## free-standing (100) slab of antipolar orthorhombic (Pbca) HfO2 with 6 cation layers, indexed with a = 10.0 Å, b = 5.2 Å, c = 5.0 Å, coverage of 2 HCl per 26 Å² on each surface
one-shot HSE06 on r2SCAN+rVV10 orbitals and geometries results
remark: not checked against measurements; sensitive to the arrangement of H; the k-mesh can miss a band edge
electron affinity (from the bulk band edge, mean of both faces): 3.46 eV

## slab model of the orthorhombic Pca21 ZrO2 (011) surface (free-standing, 8 cation layers), [001] polar axis, 1×2 in-plane cell, 3 OH⁻ per 76 Å² cell bound to the positive side, each balanced by one H⁺ bound to the negative side
r2SCAN+rVV10 results
remark: not checked against measurements; it may have no barrier to the lower form; sensitive to the arrangement of H; only metastable; the k-mesh can miss a band edge
electron affinity (from the bulk band edge, polarization's positive face): 2.21 eV
electron affinity (from the bulk band edge, polarization's negative face): 2.24 eV

## freestanding Hf0.5Zr0.5O2 membrane with (110) faces and 8 cation layers, derived from the monoclinic P21/c polymorph, Hf and Zr alternating from plane to plane, clean and uncapped
one-shot HSE06 on r2SCAN+rVV10 orbitals and geometries results
remark: not checked against measurements; the k-mesh can miss a band edge
electron affinity (from the bulk band edge, face with the higher vacuum level): 1.38 eV
electron affinity (from the bulk band edge, face with the lower vacuum level): 1.34 eV